H/Si(110) (H-capped everywhere but the reacting site), band of the Si-H stretch of SiH3 bonded to Ge (2 modes per cell) at the reacting site after the step Si2H6(g) → SiH3* + SiH3* (at two bonded surface atoms (bare Ge and bare Ge)), supercell cross-section 1.3 nm² / rev-vdW-DF2 (remark: the product may have lower forms) / intensity-weighted harmonic frequency ΣI_iω_i/ΣI_i 2176 cm-1
low quartz (silica), Zr–H defect pair (Zr_Si–Hᵢ), charge -1, C1 symmetry, local vibrational mode: the 3rd highest of 4, in a phonon gap / RPBE at r2SCAN's lattice (remark: its lab check passed, but had no case like this) / harmonic frequency calculated in the 72-atom host supercell with one k-point 972 cm-1
β-silicon nitride, Al–C defect pair (Al_Si–C_Si), charge 0, C1 symmetry, local vibrational mode: the 2nd highest of 3 / PBEsol at r2SCAN's lattice / harmonic wavenumber 1233 cm-1
InGaZnO4 (P2/m), vacancy of Zn next to interstitial H, Ga and Zn ordered in rows, charge -1, Cs symmetry, local vibrational mode: the 2nd highest of 3, a bend or wag of H across its bond to O / PBEsol at r2SCAN's lattice / harmonic wavenumber 776 cm-1
Ge(100)-(2×1), with one OH and one H on each dimer, and every OH on the same side of the row, band of the bend of OH bonded to Ge and Hf (the lower in wavenumber of 2 such; one mode per cell) at the reacting site after the step O-H* + HfCl4 → O-HfCl3* + HCl, 1.3 nm² cell / DFT-PBEsol (remark: the product may have lower forms) / harmonic wavenumber 574 cm-1
GaN(10-10), with one F on each top Ga and one H on each top N, band of the antisymmetric Ga-N stretch of NH bonded to three Ga (mixed with the skeletal bend at NH bonded to three Ga; skeletal bend at Ga bonded to F and three N; 11 modes per cell), supercell cross-section 1.0 nm² / DFT-PBEsol (remark: less sure, as it couples to atoms that were held) / intensity-weighted harmonic frequency ΣI_iω_i/ΣI_i 575 cm-1
4H-SiC (P63mc), interstitial N next to interstitial N, 4H polytype, charge -2, Cs symmetry, local vibrational mode: the 2nd highest of 6 found about its light atoms, mainly a stretch of C-N / DFT-r2SCAN (remark: further local modes may be missing) / harmonic wavenumber 1133 cm-1 / harmonic vibrational wavenumber after double ¹⁴N → ¹⁵N substitution of the defect's two N atoms 1114 cm-1 / harmonic wavenumber for ¹²C → ¹³C isotopic substitution at a site 1.44 Å from the N atom of the defect 1116 cm-1
zinc-blende InP (F-43m), B on In's site, charge 0, Td symmetry, local vibrational mode: the 2nd highest of 2, 3-fold degenerate, in a phonon gap / DFT-r2SCAN (remark: its lab check passed, but had no case like this) / harmonic wavenumber 229 cm-1 / harmonic frequency calculated in the 64-atom host supercell with one k-point 231 cm-1 / harmonic wavenumber ν̃ after ¹¹B → ¹⁰B isotope substitution of the defect boron atom 230 cm-1
La₂O₃(0001) (hexagonal, hydroxylated, 10.0 OH/nm²), band of the bend of OH bonded to two La (the higher in wavenumber of 2 such; one mode per cell), supercell cross-section 1.2 nm² / r2SCAN+rVV10 (remark: such values missed their lab check in r2SCAN+rVV10; one of several forms of this termination) / harmonic wavenumber 755 cm-1 / ω_harm (D in place of H) 548 cm-1
clean Si0.5Ge0.5(001)-2×1, band of the Si-Si stretch of SiH3 bonded to Si (mixed with the motion of the slab's own bonds; one mode per cell) at the reacting site after the step SiH4(g) → SiH3* + H* (at the two atoms of one dimer (bare Si and bare Si)), supercell cross-section 2.5 nm² / DFT-PBEsol (remark: the product may have lower forms) / harmonic wavenumber 451 cm-1
gaseous ZrOF2⁺, doublet, cation of: difluorooxozirconium / ωB97X-D3(BJ) / harmonic vibrational frequency of mode 1 of 6 (ascending order) 107 cm-1 / harmonic vibrational frequency of mode 2 of 6 (ascending order) 166 cm-1 / harmonic vibrational frequency of mode 3 of 6 (ascending order) 171 cm-1 / harmonic vibrational frequency of mode 4 of 6 (ascending order) 731 cm-1 / harmonic vibrational frequency of mode 5 of 6 (ascending order) 755 cm-1 / harmonic vibrational frequency of mode 6 of 6 (ascending order) 762 cm-1
hydroxylated α-Al2O3(0001), with 15.3 bridging OH per nm², band of the bend of OH bonded to two Al and Mo (the 2nd highest in wavenumber of 4 such; one mode per cell) at the reacting site after the step O-H* + MoOCl4 → O-MoOCl3* + HCl, 1.4 nm² cell / r2SCAN+rVV10 (remark: such values missed their lab check in r2SCAN+rVV10; the product may have lower forms) / harmonic wavenumber 1055 cm-1 / ω_harm (D in place of H) 790 cm-1
bixbyite indium oxide, C–C defect pair (C_O–C_O), charge +4, C1 symmetry, local vibrational mode: the 2nd highest of 6 found about its light atoms / HSE06 at r2SCAN's lattice (remark: its lab check passed, but had no case like this; further local modes may be missing) / harmonic wavenumber 1261 cm-1
clean (1̄11) facet of m-HfO₂, band of the skeletal bend at N bonded to two C and two Hf (mixed with the rock of CH3 bonded to N; the higher in wavenumber of 2 such; one mode per cell) at the reacting site after the step SiMe3(NMe2) → SiMe3* + NMe2*, supercell cross-section 1.3 nm² / DFT-PBEsol (remark: such values missed their lab check in r2SCAN+rVV10; the product may have lower forms) / harmonic wavenumber 522 cm-1
gaseous CuCl(N2)⁻, doublet, anion of: chloro(dinitrogen)copper / ωB97X-D3(BJ) / harmonic vibrational frequency of mode 1 of 6 (ascending order) 74 cm-1 / harmonic vibrational frequency of mode 2 of 6 (ascending order) 101 cm-1 / harmonic vibrational frequency of mode 3 of 6 (ascending order) 214 cm-1 / harmonic vibrational frequency of mode 4 of 6 (ascending order) 307 cm-1 / harmonic vibrational frequency of mode 5 of 6 (ascending order) 431 cm-1 / harmonic vibrational frequency of mode 6 of 6 (ascending order) 1954 cm-1
monoclinic zirconia, C–Nb defect pair (C_O–Nb_Zr), charge -1, at a 4-fold site of O, C1 symmetry, local vibrational mode: the only one, mainly a stretch of Nb-C / PBEsol at r2SCAN's lattice (remark: its lab check passed, but had no case like this) / harmonic wavenumber 856 cm-1
uncovered (111) face of copper, band of the bend of CH bonded to two C (mixed with the C-C stretch of CH bonded to two C; bend of CH bonded to two C and Cu; the 4th highest in wavenumber of 8 such; one mode per cell) at the reacting site after the step aniline → NHPh* + H* (aniline dissociates at a bond to H), supercell cross-section 0.9 nm² / DFT-PBEsol (remark: such values missed their lab check in r2SCAN+rVV10; the product may have lower forms) / harmonic wavenumber 1042 cm-1
gaseous BiCl2, name: bismuth dichloride / ωB97X-D3(BJ) / harmonic vibrational frequency of mode 1 of 3 (ascending order) 110 cm-1 / harmonic vibrational frequency of mode 2 of 3 (ascending order) 344 cm-1 / harmonic vibrational frequency of mode 3 of 3 (ascending order) 363 cm-1
uncovered (0001) face of ruthenium, band of the Ru-S stretch of S bonded to C and three Ru (the lower in wavenumber of 2 such; one mode per cell) at the reacting site after the step EtSH → SEt* + H* (EtSH dissociates at a bond to H), supercell cross-section 1.0 nm² / r2SCAN+rVV10 (remark: such values missed their lab check in r2SCAN+rVV10; the product may have lower forms) / harmonic wavenumber 315 cm-1 / ω_harm (D in place of H) 307 cm-1
C (Fd-3m), interstitial H, charge +1, C1 but nearly C2 symmetry, local vibrational mode: the 2nd highest of 2 / RPBE at r2SCAN's lattice / harmonic frequency calculated in the 96-atom host supercell with one k-point 1904 cm-1
gaseous RhBr2⁺, triplet, cation of: rhodium dibromide / ωB97X-D3(BJ) (remark: a ground state's spin is unsure) / harmonic vibrational frequency of mode 1 of 3 (ascending order) 102 cm-1 / harmonic vibrational frequency of mode 2 of 3 (ascending order) 344 cm-1 / harmonic vibrational frequency of mode 3 of 3 (ascending order) 345 cm-1
gaseous Re(O)H⁺, doublet, cation of: hydridooxorhenium / ωB97X-D3(BJ) (remark: a ground state's spin is unsure) / harmonic vibrational frequency of mode 1 of 3 (ascending order) 699 cm-1 / harmonic vibrational frequency of mode 2 of 3 (ascending order) 1223 cm-1 / harmonic vibrational frequency of mode 3 of 3 (ascending order) 2224 cm-1
gaseous Sc(OH)⁺, doublet, cation of: hydroxoscandium / ωB97X-D3(BJ) / harmonic vibrational frequency of mode 1 of 4 (ascending order) 422 cm-1 / harmonic vibrational frequency of mode 2 of 4 (ascending order) 434 cm-1 / harmonic vibrational frequency of mode 3 of 4 (ascending order) 812 cm-1 / harmonic vibrational frequency of mode 4 of 4 (ascending order) 3938 cm-1
CuAu-I ordered InGaAs2 (P-4m2), Si on Ga's site next to interstitial H, In and Ga in alternate (001) planes (the real alloy is mostly random), charge 0, Cs symmetry, local vibrational mode: the 3rd highest of 5, a bend or wag of H across its bond to Si / RPBE at r2SCAN's lattice / harmonic frequency calculated in the 64-atom host supercell with one k-point 787 cm-1